Computed values

| formula | symmetry | system | method | remark | result |
|---|---|---|---|---|---|
| AlN | - | Ca–vacancy defect pair (Ca_Al–V_N), net spin 1 μB at charge -1 and 0 μB at charge -2 | HSE06 | - | (-/2-) CTL above the VBM 5.21 eV; (-/2-) CTL below the CBM 0.39 eV |
| 4H-SiC | P63mc | S–vacancy defect pair (S_C–V_C), on the hexagonal site of C and the hexagonal site of C, net spin 1 μB at charge +1 and 0 μB at charge 0 | DD-r2SCAN | - | (+/0) CTL above the VBM 1.81 eV; (+/0) CTL below the CBM 1.69 eV |
| HfZrO4 | Pc | C on O's site, on the O site with 1 Hf + 2 Zr neighbours at a mean 2.11 Å, net spin 0 μB at charge 0 and 1 μB at charge -1, in a metastable form at charge -1 | HSE06 | one charge is never the lowest (negative U) | (0/-) CTL above the VBM 3.19 eV; (0/-) CTL below the CBM 2.43 eV |
| baddeleyite (ZrO2) | - | Sr on the Zr site (Sr_Zr), net spin 0 μB at charge 0 and 1 μB at charge -1, in a metastable form at charge -1 | DD-r2SCAN | one charge is never the lowest (negative U) | (0/-) CTL above the VBM 1.90 eV; (0/-) CTL below the CBM 4.11 eV |